Simulation summary

We ran r2SCAN meta-GGA on monoclinic Cu2InSi in No. 11 and found that its volume is 15.7 Å³ per atom.

When tetragonal ZrTiSn in No. 139 is calculated with r2SCAN meta-GGA (remark: doubtful), the volume is 21.1 Å³ per atom.